Simulation summary

When Zn2GaO2N (Cmc21) is calculated with HSE06 with spin-orbit coupling, the spin splitting at the bottom of the conduction band with the HSE06 hybrid functional is 0.000 meV, the HSE06 k-linear spin-splitting coefficient at the CBM is 0.00 eV Å, the HSE06 Rashba fraction of the CBM spin texture is 0.00 %, the valley splitting Δv of the valence band edge at the HSE06 level is 0.000 meV and the offset of the smallest direct gap above the band gap from the HSE06 hybrid functional with spin-orbit interaction is 0.00 eV. We ran r²SCAN on the point defect P_i in La3Ni2Cu3 (Cmcm) and found that its change in total magnetic moment of the cell on adding one P atom is 0.00 μ_B. When Mg2HgZnS4 (I-42m) is calculated with r²SCAN, the ρ is 4.08 g/cc, the ΔE vs. competing phases is 28 meV atom⁻¹ and the cohesive energy is 3.25 eV atom⁻¹. We ran r2SCAN+rVV10 on the (110) chalcopyrite CdSnP2 surface (I-42d) and found that its ionization energy is 5.49 eV.